formula & symmetry & method & result \\
\hline
LiAgF$_{4}$ & #12 & r²SCAN & calculated electronic band gap 1.32 eV \\
PbGaBr3 & R3c & HSE06 & calculated minimum vertical gap between the valence and conduction bands 3.05 eV \\